α-quartz SiO2, Ag-on-Si substitution (Ag_Si), charge -2, spin 1/2, about C2 symmetry, nucleus: Ag with 4 O at 1.98 to 2.19 Å, part of the defect and with the most spin / DD-PBE0 on HSE06 geometries (remark: transition-metal guests' couplings missed their lab check; the orbital term is left out, and may be large) / ¹⁰⁷Ag isotropic hyperfine parameter A_iso: -9.82 MHz / silver-107 anisotropic hyperfine interaction parameter b (with A∥ = a + 2b): -43.9 MHz
the gas-phase reaction PI3 → PI2 + I / ωB97M-V//PBE0-D3(BJ) / bond dissociation enthalpy at 298 K: 171.6 kJ/mol / ΔG_rxn at 298 K and 1 bar: 130 kJ/mol / ΔG_rxn at 500 K and 1 bar: 101 kJ/mol / ΔG_rxn at 700 K and 1 bar: 72 kJ/mol
amorphous indium gallium zinc oxide with an atomic ratio of In:Ga:Zn = 1:3:2, Zn atom (bonded to 4 O; 2.44 Å from the defect) at interstitial H (charge -1; as H on metal; nearest metals Zn at 1.7 Å, Zn at 1.7 Å, Zn at 2.4 Å, Zn at 3.1 Å and In at 3.1 Å) / r²SCAN (remark: not checked against measurements; a learned potential made the glass; usually not the lowest form at this charge; without the cell's charged background, about 0.2 eV higher per unit of positive charge; with the core hole its sign may differ) / initial-state zinc 1s core-electron binding energy minus its mean value in the film without defects: 0.13 eV / change in the atom's initial-state Zn 1s binding energy on introducing the defect: 0.09 eV
the gas-phase dissociative ionization e⁻ + Mg(NH2)(OiPr) → Mg(NH2)⁺ + OiPr + 2 e⁻ / r2SCAN-D4//ωB97X-D3(BJ) (remark: not checked against measurements) / thermochemical threshold Eth(0 K): 11.08 eV
bixbyite In2O3, S-on-O substitution (S_O), electrically neutral, 1x10^20 defects/cc / r2SCAN + T-matrix and Boltzmann transport (remark: this method missed its lab check) / 200 K lattice thermal conductivity: 19.7 W/(m K) / 400 K lattice thermal conductivity: 8.96 W/(m K) / 600 K lattice thermal conductivity: 6.05 W/(m K)
MoP (P-6m2, #187) / PBEsol + non-self-consistent spin-orbit coupling on rescaled r2SCAN geometries / bulk DOS at the Fermi level: 0.385 states/(eV atom)
a Ga vacancy with added H near the interface of amorphous SiO2 on amorphous InGaZnO4 (model 2), 2.4 Å into the amorphous InGaZnO4 from interface 1 / HSE (remark: one site in one model; the defect moves or rebonds away from this site; includes a wider rearrangement of the stack; this method missed its lab check) / (+2/0) charge transition level above the a-InGaZnO4 VBM: 1.57 eV
gaseous MoCl4, name: molybdenum tetrachloride / ωB97X-D3(BJ) / centre-to-ligand Mo–Cl distance: 2.222 Å / smallest Cl–Mo–Cl bond angle: 109 degrees / largest Cl–Mo–Cl bond angle: 110 degrees
amorphous-phase Ga2O3, Ga atom (bonded to 4 O; to 5 O without the defect; 2.18 Å from the defect) at interstitial H (charge -1; as a hydroxyl; nearest metals Ga at 2.2 Å, Ga at 2.7 Å, Ga at 3.0 Å, Ga at 3.2 Å and Ga at 3.3 Å) / r²SCAN (remark: such values missed their lab check; a learned potential made the glass; metals trap two of the electrons, and in HSE06 such forms are almost never as stable as charge +1; includes a lasting rearrangement of the glass) / ⁷¹Ga quadrupolar coupling constant C_Q: 20.2 MHz / quadrupole asymmetry parameter η: 0.83
H-terminated Si(111) (one H per surface Si atom), ordered monolayer of the alkene C14H25F3 (Si-H* + R-CH=CH2 → Si-CH2CH2R*, R = 12,12,12-trifluorododecyl), 3.13 molecules/nm², 2 per cell / optB88-vdW on rev-vdW-DF2 geometries (remark: this kind of calculation missed its lab check; such changes were mostly too negative) / work function shift relative to the uncoated surface, from the vacuum potential step in the absence of band bending: -0.10 eV
isolated neutral Fe–Ag atom pair, lowest-energy electronic solution found, vs. two non-interacting atoms / scalar-relativistic MP2 (remark: not checked against measurements) / interatomic potential energy U(r) at r = 0.7 Å: 568.4 eV / interatomic potential energy U(r) at r = 0.8 Å: 331.1 eV / interatomic potential energy U(r) at r = 0.9 Å: 201.9 eV / interatomic potential energy U(r) at r = 1 Å: 126.8 eV / interatomic potential energy U(r) at r = 1.1 Å: 80.78 eV / interatomic potential energy U(r) at r = 1.2 Å: 52.14 eV
gas-phase dissociation AlMe2(AsH3) → AlMe2 + AsH3 / PBE0-D3(BJ)//ωB97X-D3(BJ) (remark: not checked against measurements) / bond dissociation energy (BDE) at 0 K: 0.37 eV